## Rb2AgInBr6 (space group No. 87)
G0W0 with the Wannier-Mott model (from r2SCAN) results
G0W0-BSE energy of the first direct exciton: 2.08 eV

## Ca2SiB2O7 (space group C2/c)
G0W0 with the Bethe-Salpeter equation (from r2SCAN) results
G0W0-BSE energy of the first direct exciton: 7.40 eV
calculated electron–hole binding energy counted in the optical gap E_opt: 1.03 eV

## Cs2LiNbS4 (space group No. 70)
G0W0 with the Bethe-Salpeter equation (from r2SCAN) results
G0W0-BSE energy of the first direct exciton: 2.92 eV
S1 exciton binding energy on the G₀W₀ band structure: 1.34 eV

## Ba2CdB6O12 (space group R-3)
G0W0 with the Bethe-Salpeter equation (from r2SCAN) results
G0W0-BSE energy of the first direct exciton: 6.93 eV
calculated electron–hole binding energy counted in the optical gap E_opt: 0.99 eV